Simulation summary

With PBEsol, we obtain for Ni₃AgIn₂ (space group P-6m2) a resistivity times mean free path, ρλ (in the basal plane) of 14.91 10⁻¹⁶ Ω m², a resistivity times mean free path, ρλ (along c) of 11.20 10⁻¹⁶ Ω m², a Poisson's ratio (Hill average) of 0.327, a longitudinal speed of sound in a polycrystal of 4.618 km/s, a transverse speed of sound in a polycrystal of 2.340 km/s and an elastic Debye temperature of 307.9 K.